First-principles data

- pseudobrookite-type magnesium dititanate, +1% equibiaxial strain in (100): optB88-vdW (remark: doubtful) directionally averaged hole effective mass (harmonic mean) 1.115 mₑ
- BiSbS<sub>3</sub> in C2: DFT-PBE directionally averaged hole effective mass (harmonic mean) 1.068 mₑ
- Mg<sub>3</sub>Cd<sub>2</sub>O<sub>5</sub> in I4/mmm: DFT-PBE directionally averaged hole effective mass (harmonic mean) 0.734 mₑ
- ZrGeSiN₄ in Cm, No. 8: mBJ directionally averaged hole effective mass (harmonic mean) 0.871 mₑ
- Zn4SiS6 in Cc: DFT-PBEsol directionally averaged hole effective mass (harmonic mean) 0.619 mₑ
- Zn<sub>2</sub>SSe in P3m1, -1.2% equibiaxial strain in (0001): DFT-PBEsol directionally averaged hole effective mass (harmonic mean) 0.309 mₑ, E<sub>strain</sub> 2.721 meV/atom, avg. in-plane stress (+ = tension) -1.777 GPa
- zincblende zinc sulphide in F-43m: DFT-r2SCAN directionally averaged hole effective mass (harmonic mean) 0.398 mₑ, frequency of the highest optical mode at Γ in the computed cell 327.1 1/cm [observed: hole mass = 0.59 m_e (zincblende, 300 K)]
- YScIn<sub>2</sub>N<sub>4</sub> in Pmm2: optB88-vdW directionally averaged hole effective mass (harmonic mean) 0.696 mₑ
- rhombohedral BTO, uniaxially strained by -1.6% along [0001]: DFT-PBE (remark: doubtful) directionally averaged hole effective mass (harmonic mean) 1.406 mₑ
- NaLiS<sub>2</sub> in P3m1, +0.5% equibiaxial strain in (0001): DFT-PBE directionally averaged hole effective mass (harmonic mean) 1.438 mₑ, E<sub>strain</sub> 0.234 meV/atom, avg. in-plane stress (+ = tension) 0.380 GPa
- Ge<sub>2</sub>GaSbTe<sub>5</sub> in Cm: rSCAN (remark: doubtful: the gap is so narrow that the bands may be inverted) directionally averaged hole effective mass (harmonic mean) 0.159 mₑ
- SrHfO<sub>3</sub> (strontium hafnate) in Imma, +3% biaxial (001) strain at constant perpendicular cell length: WC (remark: doubtful) directionally averaged hole effective mass (harmonic mean) 2.117 mₑ
- ScAl<sub>3</sub>O<sub>6</sub> in R3, -1.5% biaxial (0001) strain at constant perpendicular cell length: DFT (LDA) (remark: doubtful) directionally averaged hole effective mass (harmonic mean) 2.574 mₑ
- Mg<sub>3</sub>CdZn<sub>2</sub>O<sub>6</sub> in Cm, -1% equibiaxial strain in (001): DFT-PBE (remark: doubtful) directionally averaged hole effective mass (harmonic mean) 0.997 mₑ
- MgHfTa<sub>2</sub>O<sub>8</sub> in P2: DFT-PBEsol directionally averaged hole effective mass (harmonic mean) 2.245 mₑ, modulus of rigidity (Hill average) 74.99 GPa, VRH Young's modulus 196.4 GPa, ν (Hill average) 0.310, polycrystalline longitudinal sound velocity 5.715 km s⁻¹
- MgSnZn2O4 in P-42m: PBE+D3 (remark: doubtful) directionally averaged hole effective mass (harmonic mean) 1.698 mₑ
- SbP<sub>4</sub>TaO<sub>10</sub> in Pc: r²SCAN+D3(BJ)-ATM (remark: doubtful) directionally averaged hole effective mass (harmonic mean) 1.677 mₑ
- Cd4Te3Se in P-43m: DFT-r2SCAN directionally averaged hole effective mass (harmonic mean) 0.206 mₑ
- As, sheet, +2% uniaxial strain in its plane, at right angles to a shortest lattice vector: revTPSS directionally averaged hole effective mass (harmonic mean) 0.135 mₑ, E<sub>strain</sub> 0.602 meV/atom, in-plane uniaxial stress (+ tensile, − compressive) 0.242 N/m
- Li2O in Fm-3m: DFT-PBE (remark: doubtful) directionally averaged hole effective mass (harmonic mean) 1.370 mₑ
- WMoS<sub>4</sub> in P-6m2: DFT-r2SCAN directionally averaged hole effective mass (harmonic mean) 0.649 mₑ
- NaKTaNbO<sub>6</sub> in R3: optB86b-vdW (remark: doubtful) directionally averaged hole effective mass (harmonic mean) 1.956 mₑ
- LaLuAl<sub>2</sub>O<sub>6</sub> in I-42m, uniaxially strained by -2% along [110]: r²SCAN+rVV10 directionally averaged hole effective mass (harmonic mean) 1.077 mₑ
- Pb<sub>3</sub>GeSSe<sub>2</sub>Te, nanosheet: GLLB-SC (remark: doubtful) directionally averaged hole effective mass (harmonic mean) 0.235 mₑ
- LiBiO3 in R-3c: mBJ (remark: doubtful) directionally averaged hole effective mass (harmonic mean) 3.078 mₑ
- ZrWO<sub>5</sub> in P1: DFT-PBE (remark: doubtful) directionally averaged hole effective mass (harmonic mean) 2.430 mₑ
- CdZnTe<sub>2</sub> in R3m, +1.12% shear deformation between [1-100] and [11-20]: revPBE+D3(BJ) directionally averaged hole effective mass (harmonic mean) 0.190 mₑ, E<sub>strain</sub> 0.233 meV/atom, shearing stress (τ) 0.210 GPa
- SrBaTi<sub>2</sub>O<sub>6</sub> in P4/mmm, +2% equibiaxial strain in (001): DFT-PBEsol (remark: doubtful) directionally averaged hole effective mass (harmonic mean) 1.213 mₑ, E<sub>strain</sub> 10.62 meV/atom
- Ca<sub>2</sub>PbSnO<sub>6</sub> in I4/m: DFT-PBEsol (remark: doubtful) directionally averaged hole effective mass (harmonic mean) 1.512 mₑ
- Sn3GeO8 in Immm, +1.5% biaxial strain in the (100) plane: DFT-r2SCAN directionally averaged hole effective mass (harmonic mean) 1.440 mₑ, E<sub>strain</sub> 4.835 meV/atom, avg. in-plane stress (+ = tension) 4.770 GPa
- InGa3S4 in P3m1: DFT (LDA) directionally averaged hole effective mass (harmonic mean) 0.321 mₑ
- Sc<sub>3</sub>GaAlN<sub>5</sub> in I4mm: WC (remark: doubtful: the gap is so narrow that the bands may be inverted) directionally averaged hole effective mass (harmonic mean) 0.306 mₑ